Simulation summary

formula & space group & system & method & result \\
\hline
platinum nickel germanide PtNiGe2 & P21/m & (0 1 0) slab, slab thickness = 5.5 Å & GGA-PBE & mean distance to the nearest neighbour 2.385 Å; distance between the film's outermost nuclei 3.617 Å; shortest distance between two atoms 2.328 Å \\
barium copper arsenide BaCu2As2 & - & film with its surfaces parallel to the (101) planes, ~8 Å thick, indexed on the ordered crystal's axes, outermost As replaced by Sb & GGA-PBEsol & mean distance to the nearest neighbour 2.606 Å; height between the outermost atoms 7.358 Å; distance from a replaced site to the nearest atom of the rest of the film 2.530 Å \\
Ni-Cu-Al compound NiCuAl & F-43m & (1 1 0) slab, slab thickness = 9.9 Å & GGA-PBE & mean distance to the nearest neighbour 2.376 Å; distance between the film's outermost nuclei 8.091 Å; shortest distance between two atoms 2.344 Å \\
chromium telluride Cr3Te4 & C2/m & (1 1 0) slab, slab thickness = 3.7 Å & GGA-PBEsol & mean distance to the nearest neighbour 2.601 Å; distance between the film's outermost nuclei 2.742 Å; shortest distance between two atoms 2.578 Å \\
Co-Cu compound Co9Cu & Amm2 & (0 1 0) slab, slab thickness = 12.5 Å & GGA-PBE & mean distance to the nearest neighbour 2.439 Å; distance between the film's outermost nuclei 11.12 Å; shortest distance between two atoms 2.393 Å \\
ZnPTe3 & C2/m & ultrathin sheet, layer count 2 & PBE+D3(BJ) & mean distance to the nearest neighbour 2.491 Å; height between the outermost atoms 10.58 Å; mean spacing of the layers 6.980 Å \\
orthorhombic nickel monogermanide(0 0 1) slab & - & slab thickness = 8.6 Å & GGA-PBEsol & mean distance to the nearest neighbour 2.331 Å; distance between the film's outermost nuclei 7.473 Å; shortest distance between two atoms 2.320 Å \\
TaC & F-43m & (110) surface, 5.1 Å film & GGA-PBEsol & mean distance to the nearest neighbour 2.030 Å; distance between the film's outermost nuclei 3.587 Å; shortest distance between two atoms 2.011 Å \\
ordered Ta0.75Nb0.25S2 & P-3m1 & ultrathin sheet, layer count 3 & r2SCAN+D3(BJ) & mean distance to the nearest neighbour 2.465 Å; height between the outermost atoms 14.95 Å; mean spacing of the layers 5.951 Å \\
GST-124(10-11) slab & R-3m & slab thickness = 11.0 Å & GGA-PBEsol & mean distance to the nearest neighbour 2.830 Å; distance between the film's outermost nuclei 10.75 Å; shortest distance between two atoms 2.709 Å \\
CdHgSeTe & P3m1 & (11-20) surface, 8.8 Å film & DFT-LDA & mean distance to the nearest neighbour 2.622 Å; distance between the film's outermost nuclei 7.377 Å; shortest distance between two atoms 2.550 Å \\
MgZn2-type Re2Zr(10-10) slab & - & slab thickness = 4.6 Å & GGA-PBE & mean distance to the nearest neighbour 2.652 Å; distance between the film's outermost nuclei 2.907 Å; shortest distance between two atoms 2.384 Å \\
TaN & P-62m & (10-10) surface, 6.0 Å film & GGA-PBEsol & mean distance to the nearest neighbour 1.973 Å; distance between the film's outermost nuclei 4.514 Å; shortest distance between two atoms 1.917 Å \\
L10 AuCu & P4/mmm & (110) surface, 6.2 Å film & GGA-PBE & mean distance to the nearest neighbour 2.690 Å; distance between the film's outermost nuclei 4.106 Å; shortest distance between two atoms 2.660 Å \\
double perovskite TiLa2MgO6(0 1 0) slab & - & slab thickness = 11.3 Å & GGA-PBE & mean distance to the nearest neighbour 2.044 Å; distance between the film's outermost nuclei 10.38 Å; shortest distance between two atoms 1.836 Å \\
niobium tungsten selenide NbWSe4 & Pmn21 & ultrathin sheet, 1L & PBE+D3(BJ) & mean distance to the nearest neighbour 2.576 Å; height between the outermost atoms 3.825 Å; lattice constant a 3.207 Å; lattice constant b 6.043 Å \\
ordered In0.5Al0.5N(1 0 0) slab & Pna21 & slab thickness = 14.4 Å & GGA-PBE & mean distance to the nearest neighbour 1.933 Å; distance between the film's outermost nuclei 12.61 Å; shortest distance between two atoms 1.773 Å \\
θ-CuAl2(1 0 1) slab & - & slab thickness = 9.5 Å & GGA-PBE & mean distance to the nearest neighbour 2.517 Å; distance between the film's outermost nuclei 8.226 Å; shortest distance between two atoms 2.455 Å \\
Cu-Sn compound Cu3Sn & P63/mmc & (0001) slab, slab thickness = 8.6 Å & GGA-PBE & mean distance to the nearest neighbour 2.642 Å; distance between the film's outermost nuclei 6.830 Å; shortest distance between two atoms 2.586 Å \\
manganese cobalt germanide MnCoGe2 & C2/m & (1 0 0) slab, slab thickness = 5.5 Å & GGA-PBEsol & mean distance to the nearest neighbour 2.408 Å; distance between the film's outermost nuclei 4.493 Å; shortest distance between two atoms 2.390 Å \\
BiSbSe3(1 0 0) slab & Pnma & slab thickness = 17.4 Å & GGA-PBE & mean distance to the nearest neighbour 2.720 Å; shortest distance between two atoms 2.588 Å \\
titania(B) & - & (1 1 0) slab, slab thickness = 10.7 Å & GGA-PBE & mean distance to the nearest neighbour 1.831 Å; distance between the film's outermost nuclei 9.843 Å; shortest distance between two atoms 1.760 Å \\
copper(II) oxide & - & film with its surfaces parallel to the (101) planes, approximately 8 Å thick, with S on the outermost O sites & GGA-PBE & mean distance to the nearest neighbour 1.964 Å; height between the outermost atoms 7.587 Å; distance from a replaced site to the nearest atom of the rest of the film 2.139 Å \\
scandium zinc aluminum oxide ScZnAlO4 & R3m & (11-20) slab, slab thickness = 6.5 Å & GGA-PBEsol & mean distance to the nearest neighbour 1.877 Å; distance between the film's outermost nuclei 5.428 Å; shortest distance between two atoms 1.773 Å \\